Simulation summary

| Crystal | Space group | Case | Functional | Remark | Result |
|---|---|---|---|---|---|
| MgZnSe2(11-20) surface | P3m1, #156 | 8.2 Å thick layer | PBEsol | - | mean nearest-neighbour distance 2.434 angstrom; slab thickness between the outermost nuclei 6.696 angstrom; shortest interatomic distance d_min 2.366 angstrom |
| NbMn(10-10) surface | R-3m, #166 | 4.3 Å thick layer | PBE | doubtful | mean nearest-neighbour distance 2.370 angstrom; slab thickness between the outermost nuclei 3.920 angstrom; shortest interatomic distance d_min 2.306 angstrom |
| MoP | P-6m2 | (11-20) surface, 11.2 Å film | PBEsol | - | mean nearest-neighbour distance 2.408 angstrom; slab thickness between the outermost nuclei 9.894 angstrom; shortest interatomic distance d_min 2.357 angstrom |
| Al2CS(11-20) surface | R3m, #160 | 10.4 Å thick layer | PBE | - | mean nearest-neighbour distance 2.016 angstrom; slab thickness between the outermost nuclei 9.145 angstrom; shortest interatomic distance d_min 1.844 angstrom |
| indium metal | - | (111)-oriented film, about 9 Å thick, with tungsten in place of the outermost indium | PBEsol | - | mean nearest-neighbour distance 2.816 angstrom; separation of the outermost nuclei along the surface normal 6.515 angstrom; nearest-neighbour separation between a substitutional atom and the host film 2.684 angstrom |
| Ta3WMo2 | Amm2 | (010) surface, 4.8 Å film | r2SCAN | - | mean nearest-neighbour distance 2.536 angstrom; slab thickness between the outermost nuclei 3.189 angstrom; shortest interatomic distance d_min 2.415 angstrom |
| AgAl(11-20) surface | R-3m, #166 | 10.4 Å thick layer | PBE | - | mean nearest-neighbour distance 2.757 angstrom; slab thickness between the outermost nuclei 8.793 angstrom; shortest interatomic distance d_min 2.690 angstrom |
| TlNaF2 | R-3m | (11-20) surface, 3.5 Å film | PBEsol | - | mean nearest-neighbour distance 2.241 angstrom; slab thickness between the outermost nuclei 2.339 angstrom; shortest interatomic distance d_min 2.190 angstrom |
| Hf2ZrS6 | R-3, #148 | two-dimensional crystal, number of layers: 2 | PBE+D3(BJ) | - | mean nearest-neighbour distance 2.545 angstrom; separation of the outermost nuclei along the surface normal 8.696 angstrom; average layer-to-layer distance 5.777 angstrom |
| corundum-type divanadium trioxide(0001) surface | R-3c, #167 | 7.2 Å thick layer | PBE | - | mean nearest-neighbour distance 1.879 angstrom; slab thickness between the outermost nuclei 5.966 angstrom; shortest interatomic distance d_min 1.787 angstrom |
| zirconium(III) nitride(10-10) surface | P63/mmc, #194 | 8.2 Å thick layer | PBEsol | - | mean nearest-neighbour distance 2.231 angstrom; slab thickness between the outermost nuclei 6.704 angstrom; shortest interatomic distance d_min 2.169 angstrom |
| PdNiGeSi | Pmn21 | (010) surface, 11.1 Å film | LDA | - | mean nearest-neighbour distance 2.336 angstrom; slab thickness between the outermost nuclei 10.23 angstrom; shortest interatomic distance d_min 2.249 angstrom |
| cadmium hafnate(001) surface | C2/m, #12 | 14.1 Å thick layer | PBE | - | mean nearest-neighbour distance 2.065 angstrom; slab thickness between the outermost nuclei 11.65 angstrom; shortest interatomic distance d_min 1.897 angstrom |
| cadmium(II) selenide | - | (10-10)-oriented film, about 8 Å thick, with tellurium in place of the outermost selenium | PBE | - | mean nearest-neighbour distance 2.691 angstrom; separation of the outermost nuclei along the surface normal 6.240 angstrom; nearest-neighbour separation between a substitutional atom and the host film 2.726 angstrom |
| TaNbAsP(010) surface | Imm2, #44 | 3.4 Å thick layer | PBEsol | - | mean nearest-neighbour distance 2.437 angstrom; slab thickness between the outermost nuclei 4.848 angstrom; shortest interatomic distance d_min 2.404 angstrom |
| BiSi2NbO8(100) surface | I-4m2, #119 | 10.2 Å thick layer | r2SCAN | - | mean nearest-neighbour distance 1.720 angstrom; slab thickness between the outermost nuclei 9.116 angstrom; shortest interatomic distance d_min 1.594 angstrom |
| Al3Sb2As(11-20) surface | P3m1, #156 | 4.3 Å thick layer | PBE | - | mean nearest-neighbour distance 2.536 angstrom; slab thickness between the outermost nuclei 2.895 angstrom; shortest interatomic distance d_min 2.422 angstrom |
| MoSTe | P63mc, #186 | two-dimensional crystal, number of layers: 2 | PBE+D3(BJ) | - | mean nearest-neighbour distance 2.518 angstrom; separation of the outermost nuclei along the surface normal 9.836 angstrom; average layer-to-layer distance 6.444 angstrom |
| Al3Zn(111) surface | Pm-3m, #221 | 9.3 Å thick layer | PBE | - | mean nearest-neighbour distance 2.809 angstrom; slab thickness between the outermost nuclei 6.934 angstrom; shortest interatomic distance d_min 2.789 angstrom |
| MnFe(101) surface | P4/mmm, #123 | 7.9 Å thick layer | PBEsol | doubtful | mean nearest-neighbour distance 2.306 angstrom; slab thickness between the outermost nuclei 5.808 angstrom; shortest interatomic distance d_min 2.296 angstrom |
| BiSbTe3 | R3m | sheet, 3 layers | PBE+D3(BJ) | - | mean nearest-neighbour distance 3.058 angstrom; separation of the outermost nuclei along the surface normal 27.64 angstrom; average layer-to-layer distance 10.09 angstrom |
| tetragonal chromium monoboride(110) surface | - | 4.1 Å thick layer | r2SCAN | - | mean nearest-neighbour distance 1.892 angstrom; slab thickness between the outermost nuclei 2.593 angstrom; shortest interatomic distance d_min 1.693 angstrom |
| K2AgTaS4(010) surface | Fddd, #70 | 13.5 Å thick layer | PBE | - | mean nearest-neighbour distance 2.562 angstrom; slab thickness between the outermost nuclei 12.28 angstrom; shortest interatomic distance d_min 2.287 angstrom |
| zirconium titanate(100) surface | C2/m, #12 | 5.1 Å thick layer | PBE | - | mean nearest-neighbour distance 1.973 angstrom; slab thickness between the outermost nuclei 3.982 angstrom; shortest interatomic distance d_min 1.892 angstrom |